First-principles data

Formula  Symmetry  Functional  Volumetric mass density [g/cm3]  Formation energy with respect to competing phases [meV atom⁻¹]  Atomisation energy per atom [eV atom⁻¹]
MnCN2  Pnnm  DFT (r2SCAN)  3.60  56  5.36